First-principles data

a free-standing (010) film of 12 cation layers cut from monoclinic (P21/c) Hf0.5Zr0.5O2, Hf and Zr in alternate planes, bare | r2SCAN+rVV10 (remark: the same calculation in HSE06 missed its lab check; the k-mesh can miss a band edge) | ionization energy from the bulk VBM at the surface with the higher vacuum level 8.17 eV | ionization energy from the bulk VBM at the surface with the lower vacuum level 8.10 eV
amorphous In-Ga-Zn-O (In:Ga:Zn = 2:1:1), O atom (bonded to 2 In and 2 Zn; 3.43 Å from the defect) at interstitial H (charge -1; as a hydroxyl; nearest metals Ga at 2.3 Å, Zn at 2.5 Å, In at 2.7 Å, In at 2.8 Å and Zn at 2.8 Å) | HSE06 on r2SCAN geometries (remark: such values missed their lab check; a learned potential made the glass; it may ionize in a larger cell; metals trap two of the electrons, and in HSE06 such forms are almost never as stable as charge +1; includes a lasting rearrangement of the glass) | NQCC C_Q for ¹⁷O -3.48 MHz
oxidation of the Ge–Si bond in SiGe (modeled by the cluster Ge(SiH₃)(OH)₂-SiH₃) by H₂O₂ combined with HCl in aqueous solution, 3 further explicit waters, etchant at 1 mol/L, its parts already together, multistep oxidation | ωB97M-V/C-PCM//B3LYP-D4 (remark: this method missed its lab check; ωB97M-V's barriers for Ge and SiGe are far above those from measured etch rates) | activation free energy at 25 °C (largest rise from the reactants or any earlier minimum) 79.1 kJ mol⁻¹ | log10 of the per-bond transition state theory rate in s⁻¹ at 25 °C with 1 M preformed etchant complex -1.1
Al cluster of 6 atoms on θ-TaN(0001) with the next N layer fully replaced by NH, lowest form found, unreacted with the surface | RPBE (remark: the same calculation in r2SCAN+rVV10 missed its lab check; a lower flat form between the capping groups may have been missed; a cluster changed between flat and heaped in this method; the flat form may be barely stable, or a saddle; an idealized termination) | energy per atom to break the cluster up completely into isolated adatoms on the surface -0.39 eV | energy to remove one atom from the cluster as an isolated adatom -0.57 eV | energy per metal atom referenced to the bulk phase of the metal 0.58 eV | cohesive energy per atom of the adsorbed cluster, including its bonding to the surface, vs. free atoms (positive = bound) 2.58 eV | fragmentation energy into adsorbed clusters of 3 and 3 atoms -0.17 eV
the aqueous reaction H3PO4 + SiH2(SiH3)2 → P(O)(OH)2(OSiH2SiH3) + SiH4, undissociated molecules at 1 mol/L in pure water, no explicit solvent | ωB97M-V/SMD//B3LYP-D4 (remark: checked against only a few measurements) | change in Gibbs energy on reaction at 25 °C -70.4 kJ mol⁻¹ | change in electronic energy on reaction -73.3 kJ mol⁻¹
gas-phase dissociation SiMe3(NHMe) → SiMe3 + NHMe | r2SCAN-D4//ωB97X-D3(BJ) (remark: not checked against measurements) | energy required to break the bond at T = 0 K 4.00 eV
Gd-doped wurtzite AlN with Gd on 33.3% of cation sites, (0001) film at +3% biaxial strain, one quasi-random Al32Gd16N48 cell, uniform polarization reversal through the layered hexagonal structure | LDA (remark: not checked against measurements) | activation barrier for ferroelectric switching 207.2 meV per formula unit | total energy change on polarization reversal with the dopant configuration frozen 1.4 meV per formula unit
OH-terminated amorphous Ta₂O₅ (4.7 OH nm⁻²), reaction [C6H6N]* + Ru(tmm)(CO)3 → [C6H6N]Ru(tmm)(CO)2* + CO (Ru(tmm)(CO)3 = tricarbonyl(trimethylenemethane)ruthenium) at a full inhibitor layer of aniline (bound by aniline + OH* → C6H6N* + H2O; 3.9 per nm²), 1.27 nm² cell | ωB97M-V//r2SCAN+rVV10 (remark: not checked against measurements; one patch of a glass that a learned potential made; the slab has a lower form) | transition-state level, with the zero of energy at the separated reactants 1.45 eV | activation energy Ea referenced to the adsorbed state 2.08 eV | E(adsorbed products) − E(separated reactants) 1.43 eV | ΔE, separated reactants → separated products 1.43 eV
dried a-SiO₂ with strained, exposed Si atoms and 1.4 free OH groups per nm², O atom (in C2H3O2; bonded to C) of reacted acetic acid (split into C2H3O2 (on Si) and H (on O)), coverage 0.69 per nm² | PBEsol ΔSCF on r2SCAN+rVV10 geometries (remark: not checked against measurements; one small patch, and a learned potential made the glass; the surface is metastable, as it has a lower form; other products may be lower) | chemical shift ΔEb of the oxygen 1s binding energy relative to oxygen bonded to carbon in AcOH vapour -0.10 eV
monoclinic ZrO₂ (No. 14), osmium substituting for zirconium, net spin 1 μB at charge -1 and 0 μB at charge -2 | r2SCAN (remark: the carrier changes its orbital on the way; the host also self-traps holes; such barriers missed their lab check, and real ones can be far lower) | Marcus-theory energy barrier to hole capture, initial charge -2 1.93 eV
free pair of neutral carbon and aluminum atoms, lowest electronic state found, relative to the separate atoms | scalar-relativistic ωB97M-V (remark: not checked against measurements) | potential energy of interaction with the atoms 0.7 Å apart 81.58 eV | potential energy of interaction with the atoms 0.8 Å apart 52.77 eV | potential energy of interaction with the atoms 0.9 Å apart 35.13 eV | potential energy of interaction with the atoms 1 Å apart 23.22 eV | potential energy of interaction with the atoms 1.1 Å apart 14.81 eV | potential energy of interaction with the atoms 1.2 Å apart 8.961 eV
asymmetric Σ3 [11̄0] tilt boundary with (552) and (112) boundary planes in RhAl with the CsCl structure | PBEsol (remark: not checked against measurements) | separation work 3.32 J m-2
Ti₅Si₃ (No. 193), interstitial molybdenum diffusion | r2SCAN | Mo magnetic moment at the saddle point 0.0 μB | V_rel (saddle point) 16.8 Å3 | minimum Mo-Ti distance at the transition state 2.28 Å | minimum Mo-Si distance at the transition state 2.90 Å
Ru(0001) surface with a monolayer of hydrogen adsorbed at fcc hollow sites, Zr atom (in C11H24N3Zr, which has no bond to the surface; bonded to 3 N and 5 C) of reacted ZrCp(NMe2)3 (turned into C11H24N3Zr (with H from the slab, with no bond to the surface)), coverage 0.99 per nm² | PBEsol ΔSCF on r2SCAN+rVV10 geometries (remark: its lab check passed, but had no case like this; its calibration, in a metal, may not carry over; other products may be lower; a charge-transfer final state, so the main line may lie higher; less sure for a transition metal in a compound) | Zr 3d5/2 BE (vs. EF, one-point calibration to experiment) 180.97 eV
OH-terminated amorphous HfO₂ (6.7 OH nm⁻²), tetrakis(dimethylamido)hafnium adsorbed on a full inhibitor layer of aniline (bound by aniline + OH* → C6H6N* + H2O; 4.2 per nm²), 1.19 nm² cell | transition-state theory on optB88-vdW//r2SCAN+rVV10 (remark: not checked against measurements; one patch of a glass that a learned potential made; with estimated vibrations) | log10 of the rate coefficient for molecular desorption in s⁻¹ at 150 °C 8.8 | log10 of the rate coefficient for molecular desorption in s⁻¹ at 250 °C 10.8 | log10 of the rate coefficient for molecular desorption in s⁻¹ at 350 °C 12.1
reaction cyclo[CH2CHCHCHCHCH]* → C6H6* + H* on Al-terminated RuAl(100) | optB88-vdW//rev-vdW-DF2 (remark: not checked against measurements) | ΔE of reaction with adsorbates at infinite separation -0.11 eV
H-covered TiN(100) surface with N/Ti termination (atomic H adlayer), 1.07 nm² cell | optB88-vdW//rev-vdW-DF2 (remark: not checked against measurements; at best metastable in rev-vdW-DF2) | mean reaction energy per adsorbate for forming the adlayer from H₂(g), at 13.0 nm⁻² 0.41 eV | mean reaction energy per adsorbate for forming the adlayer from H₂(g), at 20.5 nm⁻² 0.50 eV | mean reaction energy per adsorbate for forming the adlayer from H₂(g), at 22.4 nm⁻² 0.50 eV
the aqueous equilibrium [AgCl(H2O)3] ⇌ [AgCl(OH)]⁻ + 2 H2O + H⁺ | r2SCAN-D4/SMD//B3LYP-D4 with 12 explicit outer waters (remark: the same calculation in ωB97M-V/SMD missed its lab check; the method's mean absolute error on like measurements is 2.6 log units) | pKa value at 25 °C 7.8
Mo(NH₂)₂⁻ + O dissociation channel of electron attachment to an isolated MoO(NH₂)₂ molecule | CCSD(T)//ωB97X-D3(BJ) (remark: not checked against measurements; some of this molecule's thresholds have a large triples correction; a ground state's spin is unsure) | thermochemical threshold Eth(0 K) 6.15 eV
low-density amorphous InGaZnO₄ (5.24 g/cm³), O atom (bonded to 3 In and 1 Zn; 2.71 Å from the defect) at an O vacancy (charge 0; the missing O was bonded to 2 In and 2 Zn; nearest metals In at 1.8 Å, In at 2.2 Å, Zn at 2.5 Å and Zn at 2.6 Å) | LAK on r2SCAN geometries (remark: such values missed their lab check; a learned potential made the glass) | NQCC C_Q for ¹⁷O -1.64 MHz
an isolated pair of neutral Li and Tl atoms, lowest electronic state found, classical scattering by the repulsive part of the potential, by centre-of-mass energy | scalar-relativistic ωB97M-V (remark: not checked against measurements) | momentum transfer cross-section σmt at a collision energy of 100 eV 2.40 Å² | momentum transfer cross-section σmt at a collision energy of 300 eV 1.27 Å² | momentum transfer cross-section σmt at a collision energy of 1000 eV 0.563 Å² | momentum transfer cross-section σmt at a collision energy of 3000 eV 0.237 Å²
CoSi₂ (No. 225), freestanding 1.01-nm-diameter nanowire oriented along the [110] direction, 24 atoms per repeat, as Co8Si16, 300 K, current along the wire, by projection on atomic spheres | r2SCAN (remark: magnetic here, unlike the bulk, perhaps spuriously; another spin state competes; the k-mesh may miscount a channel) | fraction of the ballistic conductance carried by undercoordinated atoms 85.0 %
SiF₄ adsorbate on the clean (111) surface of copper, coverage 1.14 per nm², intact | r2SCAN+rVV10 | deformation energy of the substrate 0.00 eV | deformation energy of the adsorbate 0.00 eV | interaction energy (E_int) of the distorted fragments, adsorbate and surface -0.29 eV | nonlocal correlation contribution to the adsorption energy (dispersion) -0.20 eV | change in zero-point energy upon adsorption 0.00 eV | highest harmonic wavenumber of the adsorbate 1022 cm-1
an isolated pair of neutral Mn and Tl atoms, lowest electronic state found, the interaction energy over the bare nuclei's repulsion | scalar-relativistic r2SCAN (remark: not checked against measurements; lacks spin-orbit coupling, which matters here) | screening function φ(1.6 Å) 0.000855 | screening function φ(1.8 Å) 0.000384 | screening function φ(2 Å) 0.000149 | screening function φ(2.2 Å) 3.57e-05 | screening function φ(2.4 Å) -3.98e-05 | screening function φ(2.6 Å) -7.74e-05
amorphous Ga-Zn-O with Ga:Zn = 2:1, Ga atom (neighbours O at 1.81, 1.84, 1.86 and 1.87 Å; nearest metal Zn at 2.78 Å; 5.83 Å from the defect) at an O vacancy holding one H (charge 0; as H on metal; the missing O was bonded to 2 Ga and 1 Zn; nearest metals Zn at 1.9 Å, Ga at 2.0 Å, Ga at 2.5 Å, Ga at 2.7 Å and Ga at 3.2 Å) | HSE06 on r2SCAN geometries (remark: not checked against measurements; a learned potential made the glass; this method's Ga and In couplings were 30 to 70% too small in two measured radicals; the isotropic part lacks core polarization; this form is never the stable one in HSE06) | Ga-69 isotropic HFCC 54.8 MHz | ⁶⁹Ga principal HFCC (smallest in magnitude) 52.0 MHz | intermediate-magnitude principal value of the ⁶⁹Ga hyperfine tensor 52.1 MHz | ⁶⁹Ga hyperfine principal value (largest in magnitude) 60.4 MHz
Mo₃Al (No. 223), hydrogen interstitial | RPBE + defect scattering theory (remark: not checked against measurements) | Δρ0/c in the dilute limit 1.34 μΩ cm per at.%
amorphous In-Ga oxide (In:Ga = 1:5), Ga atom (neighbours O at 1.84, 1.89, 1.91 and 1.93 Å; nearest metal Ga at 3.13 Å; 4.45 Å from the defect) at an O vacancy (charge +1; the missing O was bonded to 2 In and 2 Ga; nearest metals Ga at 2.1 Å, In at 2.2 Å, In at 2.2 Å, Ga at 2.6 Å and Ga at 3.1 Å) | LAK on r2SCAN geometries (remark: not checked against measurements; a learned potential made the glass; the isotropic part lacks core polarization; this form is never the stable one in HSE06) | Ga-69 isotropic HFCC 119 MHz | ⁶⁹Ga principal HFCC (smallest in magnitude) 115 MHz | intermediate-magnitude principal value of the ⁶⁹Ga hyperfine tensor 115 MHz | ⁶⁹Ga hyperfine principal value (largest in magnitude) 127 MHz
amorphous In-Ga-Zn-O (In:Ga:Zn = 1:3:6), Zn atom (bonded to 4 O; 3.12 Å from the defect) at an O vacancy (charge +2; the missing O was bonded to 1 Ga and 3 Zn; nearest metals Zn at 1.9 Å, Zn at 2.4 Å, Ga at 2.8 Å, Zn at 3.0 Å and Zn at 3.1 Å) | HSE06 on r2SCAN geometries (remark: such values missed their lab check; a learned potential made the glass) | ⁶⁷Zn NQCC (C_Q) 25.3 MHz
Al₂O₃ (amorphous, 7.2 surface F per nm²), surface Al atom (bonded to 2 O and F, and to Cl of the adsorbate; 1.6 Å below the adsorbate-free surface's top heavy atom) beside reacted BCl3 (split into BCl2 (on O) and Cl (on Al)), coverage 0.90 per nm² | PBEsol ΔSCF on r2SCAN+rVV10 geometries (remark: its lab check passed, but had no case like this; one small patch, and a learned potential made the glass; the surface is metastable, as it has a lower form; its calibration, in a metal, may not carry over; other products may be lower) | Al 2p3/2 XPS binding energy referred to the vacuum level of the surface before adsorption and calibrated to a single measured peak 81.11 eV
antiparallel bilayer of PtS2 with its upper layer shifted 5/12 of the cell's long diagonal from AbC CbA stacking, under a vertical pressure of 8 GPa, sites lettered from the bottom, anions in capitals, AbC AcB is at 1/3 | r2SCAN+rVV10 (remark: not checked against measurements) | enthalpy difference ΔH with respect to the AbC AcB stacking order 43.25 meV per unit cell | van der Waals gap (distance between facing atomic planes) 2.406 Å | potential step (top vacuum minus bottom vacuum) 134.7 mV
tellurium-doped tetragonal-phase HfO₂ (P42/nmc), doping level 6.25% of cation sites, stress-free, one quasi-random Hf30Te2O64 cell | r2SCAN+rVV10 (remark: the tetragonal cell is distorted, and is tetragonal only on average) | theoretical density 10.247 g/cm³ | effective polar phonon wavenumber 227 cm-1
the gas-phase reaction HfI3 → HfI2 + I | r2SCAN-D4//PBE0-D3(BJ) (remark: not checked against measurements) | bond dissociation enthalpy at 298 K 367.5 kJ mol⁻¹